chloromagnesite (MgCl2), ultrathin sheet, 1L by PBE+D3 => formation energy -1.94 eV/atom
TaNbC2 (11-20) [P-6m2], t_film = 5.6 Å by DFT (PBE) => work function 3.84 eV
MnFeCo2 (010) [Imm2], t_film = 6.0 Å by MACE-MPA-0 (machine-learned potential) => surface energy per unit area 2.19 J/m^2
2H-WTe2 [P63/mmc], ultrathin sheet, 4-layer-thick film by rSCAN => CBM depth below vacuum 3.79 eV
GaAlNP [P3m1] by DFT (PBEsol) => cell length a 3.513 angstrom, c-axis lattice parameter 11.61 angstrom
SnSi2CGe2 (100) [I-4m2], t_film = 7.3 Å by DFT (PBE) => work function 4.78 eV
WMoS4 [Pmmn], sheet, 1 layer by MACE-MPA-0+D3(BJ) (machine-learned potential) => formation energy -0.88 eV/atom
Nb2WMoS8 [P-6m2], Sb substituting for S (site 1 of 4), 1 in 24 by DFT (r2SCAN) => electronic DOS in a window of about ±0.4 eV centered on the Fermi energy 0.355 states/eV per atom
Li9Al4 [P-1] by DFT-LDA (remark: doubtful: it includes the strain energy of another functional's geometry) => formation energy -0.17 eV/atom
InAlN2 (100) [Pna21], t_film = 14.4 Å by PBE+D3(BJ) => VBM depth below vacuum 5.23 eV
chalcopyrite MgSnAs2 (110) [I-42d], t_film = 8.7 Å by HSE06@PBE => calculated smallest direct gap 1.650 eV
VOCl, neutral v_O defect in a sheet, 24-atom supercell, referenced to the pure elements by DFT-LDA (remark: doubtful: it includes the strain energy of another functional's geometry) => E_form 5.63 eV
CuS [P42/mmc], Ag_Cu defect, 1 out of 16 by DFT-LDA (remark: doubtful: it includes the strain energy of another functional's geometry) => substitution energy E_sub 0.30 eV
Si3Ge9N16 [P1] by PW91 (remark: doubtful: it includes the strain energy of another functional's geometry) => ΔE_mix vs. P31c Ge3N4 and P31c Si3N4 1.200 meV per atom
Sc4In3N7 [C2/m], neutral V_In defect (site 2 of 2), supercell of 42 atoms by optB88-vdW (remark: doubtful: the moment doesn't fit the electron count, so bands are partly filled on this k-mesh) => net spin magnetisation per cell 2.285 μB, maximum local spin moment 0.347 μB
WMoGe2Si2 [Cmmm] by DFT (PBE) (remark: without LO-TO splitting) => highest phonon wavenumber at q = 0 (without LO–TO splitting) 379 cm⁻¹